Calculated properties

The reaction O-SiHCl2* + H2O → O-SiHCl(OH)* + HCl (co-reactant's ligand exchange; following O-H* + SiHCl3 → O-SiHCl2* + HCl; the grafted Si is bonded to one O of the surface) on low-cristobalite SiO₂(101) with 4.9 single silanol groups per square nanometre (1.63 nm² cell) was studied in r²SCAN+rVV10 (remark: this method missed its lab check on barriers; the saddle covers only part of the step), where its Ea (relative to the adsorbed state) equals 0.48 eV, its TS energy vs. separated reactants equals -0.19 eV and its reverse reaction barrier relative to the adsorbed product state equals 0.56 eV.

Within HSE06-D3(BJ)//r²SCAN+rVV10, the etch step *AlF + HF(g) → *AlF-F + H (on 1 O) (HF splitting its H-F bond) on a-Al₂O₃ (7.2 F/nm²) (at a site with one Al that starts bonded to F at 1.78, O at 1.80, O at 1.88, O at 1.88 and O at 1.88 Å, 1.11 nm² cell) (remark: not checked against measurements; a lower path may exist; a surface atom is also pulled from its site; one patch of a glass that a learned potential made; one site of one small amorphous model; the surface is metastable, as it has a lower form) is found to have a forward barrier from the adsorbed state of 0.44 eV, an ETS (relative to separated reactants) of -0.46 eV and a backward barrier of 0.82 eV.

Within RPBE//r²SCAN+rVV10, the reaction N-H* + HfCl4 → N-HfCl3* + HCl (first ligand exchange) on Si(100)-(2×1), with one NH2 and one H on each dimer, and every NH2 on the same side of the row (1.18 nm² cell) (remark: r2SCAN+rVV10 missed its lab check on barriers; a higher saddle may lie on the way) is found to have an Ea (relative to the adsorbed state) of 0.74 eV, a TS energy vs. separated reactants of 0.48 eV, a backward barrier from an intermediate of 0.46 eV and an energetic span δE, max(Ej − Ei) with state j after state i, desorption included of 1.26 eV.

Within rev-vdW-DF2//r²SCAN+rVV10, the reaction C6H6N* + H* → aniline at a full inhibitor layer of aniline (bound by aniline + OH* → C6H6N* + H2O; 2.7 per nm²) on amorphous TiO2 with 4.1 OH per nm² (1.46 nm² cell) (remark: r2SCAN+rVV10 missed its lab check on layers' densities and losses; one patch of a glass that a learned potential made) is found to have an activation barrier of 0.50 eV, a reaction energy excluding product desorption of -0.25 eV, an energy change of reaction, with the gaseous product released from the surface of 0.97 eV and an E_des of the gaseous product of 1.21 eV.